PdGaF6 in #2, (010) face, 11.2 Å thick; PET-MAD-S 1.6 (machine-learned potential); surface energy per unit area 0.38 J/m²
NbMnCoGa in #216, (110) face, 8.3 Å thick; LDA (remark: doubtful: it includes the strain energy of another functional's geometry); surface energy per unit area 2.68 J/m²
RhCo in C2/m, (001) surface, 12.9 Å film; r2SCAN (remark: doubtful: it includes the strain energy of another functional's geometry); surface energy per unit area 2.15 J/m²
Ti6Ga2C in Fm-3m, (111) surface, 9.4 Å film; PBEsol; surface energy per unit area 2.04 J/m²
TiCu4 in #62, (100) face, 6.7 Å thick; HISS (remark: doubtful: it includes the strain energy of another functional's geometry); surface energy per unit area 1.86 J/m²
InGa3P3Sb in P3m1, (11-20) surface, 10.1 Å film; r2SCAN+rVV10+SOC (remark: doubtful: it includes the strain energy of another functional's geometry); surface energy per unit area 0.65 J/m²
MgPb2Sn2Se5 in #44, (010) face, 12.0 Å thick; LAK (remark: doubtful: it includes the strain energy of another functional's geometry); surface energy per unit area 0.04 J/m²
Ru3CoNiAl5 in #99, (110) face, 4.2 Å thick; BEEF-vdW (remark: doubtful: it includes the strain energy of another functional's geometry); surface energy per unit area 2.29 J/m²